bond scission of adsorbed SiHF that gives SiH* and F* on tungsten (110); RPBE//rev-vdW-DF2; activation energy from the adsorbed reactant: 0.90 eV
hydroxylated rutile-phase SnO2(110) bearing 4.7 terminal and 4.7 bridging OH groups per nm², reaction O-InMe2* + H2O → O-InMe(OH)* + CH4 (co-reactant's ligand exchange; following O-H* + InMe3 → O-InMe2* + CH4; the grafted In is bonded to one O and one OH of the surface), 1.29 nm² cell; HSE06-D3(BJ)//r²SCAN+rVV10 (remark: not checked against measurements; sensitive to the slab's thickness); E_ads before reaction (negative = bound): -0.73 eV; energy change on going from the separated reactants to the separated products: -0.91 eV; ΔE_rxn from the separated reactants to the adsorbed products, prior to desorption: -1.09 eV; ΔE_des of the gaseous product: 0.18 eV